Calculations on ZrHfMoN3 in I4mm with r2SCAN yield a DOS near EF (about ±0.2 eV) of 0.451 states/eV per atom.
With LDA, we obtain for InSn in P-6m2 a DOS near EF (about ±0.2 eV) of 0.534 states/eV per atom.
Calculations on Cd2CsNaSb2 in P-3m1 (+3% strain along [1-100], no Poisson relaxation) with PBEsol yield a DOS near EF (about ±0.2 eV) of 0.086 states/eV per atom, an E_strained − E_unstrained of 5.007 meV atom⁻¹ and a σ_uniaxial (tensile > 0) of 1.772 GPa.
Calculations on fluorite-type nickel disilicide ((001) plane strained biaxially by +1.5%, remaining dimensions unchanged) with WC yield a DOS near EF (about ±0.2 eV) of 0.305 states/eV per atom, a mean Fermi speed of 6.921 10⁵ m/s, an E_strained − E_unstrained of 6.228 meV atom⁻¹ and an average in-plane stress (tensile positive) of 4.691 GPa.